Calculated properties

Sc10Ga3As3 [P-62m], Si-on-Ga substitution, site fraction 1/6 by DFT (PBEsol) => near-Fermi-level density of states (DOS, window half-width ≈ 0.4 eV) 0.751 states/eV per atom
Co2AlSi2 [P-3m1] by HSEsol => near-Fermi-level density of states (DOS, window half-width ≈ 0.4 eV) 0.236 states/eV per atom